First-principles data

At the dielectric-dependent PBE0 level, amorphous Hf0.7Be0.3O1.7 on 4H-SiC (remark: a learned potential made the glass) shows a computed Eg of the dielectric of 6.440 eV.
At the dielectric-dependent PBE0 level, a-Hf0.8Mg0.2O1.8/GaN (remark: a learned potential made the glass) shows a computed Eg of the dielectric of 6.188 eV.
According to dielectric-dependent PBE0, a-Al0.9Si0.1O0.34N0.8/4H-SiC (remark: a learned potential made the glass) has a computed Eg of the dielectric of 4.519 eV.
According to dielectric-dependent PBE0, a-Hf0.7Si0.3O2/4H-SiC (remark: a learned potential made the glass) has a computed Eg of the dielectric of 6.901 eV.
According to dielectric-dependent PBE0, a-Ga0.9Hf0.1O1.55/4H-SiC (remark: a learned potential made the glass) has a computed Eg of the dielectric of 4.871 eV.
At the dielectric-dependent PBE0 level, a-Lu0.7Al0.3O1.5/4H-SiC (remark: a learned potential made the glass) shows a computed Eg of the dielectric of 6.137 eV.
At the dielectric-dependent PBE0 level, a-Ti0.9Sr0.1O1.9/GaN (remark: a learned potential made the glass) shows a computed Eg of the dielectric of 4.626 eV.
According to dielectric-dependent PBE0, a-Nb2O5/SiGe3 (remark: a learned potential made the glass; this method failed its lab check) has a computed Eg of the dielectric of 5.268 eV.
According to dielectric-dependent PBE0, a-Ho0.9Ga0.1O1.5/3C-SiC (remark: a learned potential made the glass; this method failed its lab check; 4f levels left out) has a computed Eg of the dielectric of 5.516 eV.
At the dielectric-dependent PBE0 level, a-Zr0.6Ta0.4O2.2/Si (remark: a learned potential made the glass; this method failed its lab check) shows a computed Eg of the dielectric of 5.487 eV.
According to dielectric-dependent PBE0, amorphous Hf0.9Zr0.1O2 on 4H-SiC (remark: a learned potential made the glass) has a computed Eg of the dielectric of 6.125 eV.
At the dielectric-dependent PBE0 level, amorphous Al0.6B0.4O0.91N0.39 on Ge (remark: a learned potential made the glass; this method failed its lab check) shows a computed Eg of the dielectric of 6.422 eV.
At the dielectric-dependent PBE0 level, a-Si0.8In0.2O1.9/4H-SiC (remark: a learned potential made the glass) shows a computed Eg of the dielectric of 7.092 eV.
According to dielectric-dependent PBE0, amorphous Ge0.7Zr0.3O2 on monolayer WS2 (remark: a learned potential made the glass; this method failed its lab check) has a computed Eg of the dielectric of 6.341 eV.
According to dielectric-dependent PBE0, a-B0.9Ti0.1O1.55/GaN (remark: a learned potential made the glass) has a computed Eg of the dielectric of 8.673 eV.
According to dielectric-dependent PBE0, a-Hf0.7Sr0.3O1.03N0.44/GaN (remark: a learned potential made the glass) has a computed Eg of the dielectric of 4.280 eV.